Computed values

PBEsol run on SnSi5C6 [P3m1, No. 156], -1.6% biaxial strain in the (0001) plane finished: computed smallest direct gap = 2.236 eV
HSE06 run on Hg2MgZn3S6 [Cm], +4.5% shear strain between [001] and [010] finished: computed smallest direct gap = 1.786 eV, energy relative to the unstrained cell = 3.266 meV/atom, shear stress = 1.041 GPa
DD-RSH-CAM run on Bi2O3 [R-3c] finished: computed smallest direct gap = 4.216 eV [observed: Bi2O3 (β, tetragonal, P-421c): band gap 2.58 eV]
revM06 run on gallium aluminum sulfide GaAlS3 [R3c, No. 161] finished: computed smallest direct gap = 4.349 eV
HSE06 run on 4H-Ge [P63/mmc], -2.4% uniaxial strain along [11-20], other dimensions held finished: computed smallest direct gap = 0.611 eV, energy relative to the unstrained cell = 6.648 meV/atom, uniaxial stress, positive in tension = -3.959 GPa
HSE06 run on Ga2Si2O7 [C2/m, No. 12] finished: computed smallest direct gap = 5.737 eV
GW (G0W0 from r²SCAN) run on Ti4Ni4In2BiSb [I-4, No. 82], -0.5% biaxial strain in the (001) plane finished: computed smallest direct gap = 0.772 eV
AK13 run on 3R-molybdenum(IV) selenide, -2.4% uniaxial strain along [0001] finished: computed smallest direct gap = 1.425 eV [observed: unstrained MoSe2 (P63/mmc): smallest direct gap 1.57 eV (300 K, A exciton transition energy, exciton binding not added)]